Computed values

the gas-phase reaction As(OiPr)3 + H2O → As(OH)(OiPr)2 + iPrOH
functional: r2SCAN-D4//PBE0-D3(BJ)
remark: not checked against measurements
heat of reaction at 298 K (ΔH, negative if exothermic): 3.2 kJ mol⁻¹

gas-phase reaction RhH(CO)4 → RhH(CO)3 + CO
functional: PBE0-D3(BJ)
remark: not checked against measurements
ΔH_rxn at 298 K: 84.3 kJ mol⁻¹
entropy change of the reaction at 298 K and 1 bar: 157 J/(mol K)

gas-phase reaction Ru(C2H5)Cp(CO)2 + SiH(NH2)3 → RuH(C2H5)(CO)2 + Si(NH2)3(cyclo[CHCHCHCHCH]), second reactant: a molecular model of a hydride on nitride; surface modeled: silicon nitride
functional: r2SCAN-D4//ωB97X-D3(BJ) (ωB97X-V for some structures)
remark: not checked against measurements
heat of reaction ΔH at 298 K: 155.5 kJ mol⁻¹

vapor-phase ligand metathesis of MoOCl4 with Zn(C2H5)2 giving MoO(C2H5)Cl3 and Zn(C2H5)Cl
functional: PW6B95-D3(BJ)//ωB97X-D3(BJ)
remark: not checked against measurements
heat of reaction ΔH at 298 K: -92.8 kJ mol⁻¹